CoAg₂CuIn₂ (space group P3m1, No. 156); SevenNet-0 (machine-learned potential) (remark: without LO-TO splitting); ω_max(Γ) 170 cm^-1
RuPtRhAl (space group F-43m), on the lattice of RuPtNiAl; rVV10 (remark: doubtful: the average over energy may be far from the value at the Fermi level itself, and can even change the other way); electronic DOS in a window of about ±0.2 eV centered on the Fermi energy 1.457 states/eV per atom